DFT results

Within DFT-PBEsol, the (110) Mg3La4Ge surface (space group P4/mmm) (slab thickness = 11.1 Å) is found to have a DOS within ~0.2 eV of E_F of 0.939 states/eV per atom. Within DFT-r2SCAN, BaCaIrGa (space group R3m) is found to have a DOS within ~0.2 eV of E_F of 0.750 states/eV per atom and an average electron speed at the Fermi level of 2.739 10⁵ m/s. the (010) Ba2IrO3 surface (space group Immm) (slab thickness = 8.0 Å) was studied in DFT (LDA), where its DOS within ~0.2 eV of E_F equals 0.463 states/eV per atom. Within DFT-PBEsol, Sr2Ag2PBi (space group P3m1) is found to have a DOS within ~0.2 eV of E_F of 0.089 states/eV per atom, a polycrystalline shear modulus in the Voigt-Reuss-Hill approximation of 27.27 GPa, a Young's modulus (Voigt–Reuss–Hill average) of 68.42 GPa, a c11 of 109.6 GPa, a c12 of 52.39 GPa and a c13 of 22.14 GPa.